Calculated properties

Formula	Symmetry	Theory	Remark	Formation energy [eV/atom]	experiment
La₂FeAlO₆	P4/mmm, No. 123	PBE	doubtful: it includes the strain energy of another functional's geometry	-2.8	-
YInSnMoS8	I-4m2	PET-MAD-S 1.6 (machine-learned potential)	-	-0.8	-
HfTiTa₂Si₈	Pm, No. 6	PBE	-	-0.4	-
BiTaO4	Cmmm	r2SCAN	doubtful: it includes the strain energy of another functional's geometry	-2.3	-
Pt2Ge	P63/mmc	PBEsol	-	-0.2	-
CrMoN2	P3m1	PBE	doubtful: it includes the strain energy of another functional's geometry	-0.4	-
AgGaO₂	P3m1, No. 156	r2SCAN	doubtful: it includes the strain energy of another functional's geometry	-1.1	-
TaHf₃Se₂Te₆	P3m1, No. 156	PET-MAD-S 1.6 (machine-learned potential)	doubtful: it includes the strain energy of another functional's geometry	-0.8	-
Ge₂HfTiO₆	Pmm2, No. 25	TPSS	doubtful: it includes the strain energy of another functional's geometry	-2.3	-
IrCo₂Ni	P2₁/m, No. 11	r2SCAN	doubtful: it includes the strain energy of another functional's geometry	0.0	-
GeTe	P6₃/mmc, No. 194	optB88-vdW	-	-0.1	GeTe (R3m): formation enthalpy -7.8 kcal/mol (298 K)
Mo2SSe3	P3m1	LDA	doubtful: it includes the strain energy of another functional's geometry	-0.8	-